Calculated properties

Q: What does r²SCAN give for ZnSe (F-43m) (in shear on (111) along [11-2], other stresses relaxed)?
A: The minimum acoustic wave modulus ρv_min² (49% shear strain) is 4.6 GPa.